Compound; System; Method; Remark; Result
amorphous Al2O3 with 7.2 OH per nm²; "reaction [C6H5N]H* + InCp → [C6H5N]In* + CpH (InCp = (cyclopentadienyl)indium) at a full inhibitor layer of aniline (bound by aniline + OH* → C6H6N* + H2O; 4.5 per nm²), less one molecule per cell,, 1.11 nm² cell, gas at 10 Pa"; transition-state theory on r2SCAN+rVV10; "not checked against measurements; one patch of a glass that a learned potential made; the slab has a lower form; with estimated vibrations"; "log10 of the prefactor of the reaction from the adsorbed state in s⁻¹ (250 °C) 12.3; log10 of the rate constant of the reaction from the adsorbed state in s⁻¹ (250 °C) -0.4"
pristine (100) surface of TiN; "reaction [C5HF6O2]* + Mo(CO)6 → [C5HF6O2]Mo(CO)5* + CO at a full inhibitor layer of hexafluoroacetylacetone (enol) (bound by Hhfac → C5HO2F6* + ½ H2; 2.8 per nm²), less one molecule per cell,, 10 Pa gas pressure, 1.78 nm² cell"; transition-state theory on optB88-vdW//r2SCAN+rVV10; "not checked against measurements; from a constrained structure, not a true saddle; its electronic state is in doubt; the final products' energy is unknown; with estimated vibrations"; "log10 of the net rate per site in s⁻¹, ignoring competing reactions (150 °C) -30.3; log10 of the net rate per site in s⁻¹, ignoring competing reactions (250 °C) -24.9; log10 of the net rate per site in s⁻¹, ignoring competing reactions (350 °C) -21.2"